First-principles data

1. Ba2Mg2As2O [I4/mmm]: DFT (PBEsol) (remark: without LO-TO splitting) highest-frequency Γ mode without LO–TO splitting 384 1/cm